With r2SCAN, we obtain for Y2Rh [I4/mcm] a max. atomic moment of 0.09 μB, a net magnetization of 0.06 T, a magnitude of the spin polarization at the Fermi level of 22 % and an energetic preference for ferromagnetism over the lowest-lying alternative ordering of 1 meV per magnetic atom. With r2SCAN+U, we obtain for GdU$_{2}$O$_{6}$ [Imm2, no. 44] a max. atomic moment of 6.87 μB, a net magnetization of 0.00 T and an energetic preference for ferromagnetism over the lowest-lying alternative ordering of -3 meV per magnetic atom. With PBE, we obtain for Cs$_{3}$MoF$_{6}$ [R$\bar{3}$m, no. 166] a max. atomic moment of 1.69 μB, a net magnetization of 0.09 T and an energetic preference for ferromagnetism over the lowest-lying alternative ordering of 0.0 meV per magnetic atom. Calculations on MnFe$_{3}$B$_{4}$ [Pm, no. 6] with PBE yield a max. atomic moment of 1.61 μB, a net magnetization of 1.00 T, a magnitude of the spin polarization at the Fermi level of 66 % and an energetic preference for ferromagnetism over the lowest-lying alternative ordering of 54 meV per magnetic atom. With r2SCAN+rVV10, we obtain for Mn2MoCl7 [C2] a max. atomic moment of 4.41 μB, a net magnetization of 0.35 T and an energetic preference for ferromagnetism over the lowest-lying alternative ordering of -31 meV per magnetic atom. With r2SCAN+rVV10, we obtain for Y3Mn5Ni10 [P6mm] a max. atomic moment of 3.35 μB, a net magnetization of 0.29 T, a magnitude of the spin polarization at the Fermi level of 33 % and an energetic preference for ferromagnetism over the lowest-lying alternative ordering of -97 meV per magnetic atom. Calculations on CoMnO2 [Pna21] with r2SCAN+U+rVV10 yield a max. atomic moment of 3.99 μB, a net magnetization of 0.47 T and an energetic preference for ferromagnetism over the lowest-lying alternative ordering of -117 meV per magnetic atom. With B3LYP, we obtain for Mn$_{2}$VO$_{6}$ [P4$_{2}$/mnm, no. 136] a max. atomic moment of 2.53 μB, a net magnetization of 0.00 T and an energetic preference for ferromagnetism over the lowest-lying alternative ordering of -2 meV per magnetic atom.